Task: estimate the r2SCAN+rVV10 result for a surface F atom (bonded to Hf; 1.8 Å below the adsorbate-free surface's top heavy atom) beside intact adsorbed EtSH on amorphous HfO2 with 6.7 F per nm² (coverage 0.84 per nm²) (remark: one small patch, and a learned potential made the glass; the surface is metastable, as it has a lower form).
Answer: bond distance R(F–Hf) 1.96 Å